r²SCAN predicts that HgBiSbF8 (space group Cm) has an average nearest-neighbor distance around Sb (CN = 8) of 2.435 Å.
r²SCAN gives Mg4Pd6SbAs (space group C2/m) an average nearest-neighbor distance around Sb (CN = 8) of 2.788 Å and an average nearest-neighbor distance around As (CN = 8) of 2.716 Å.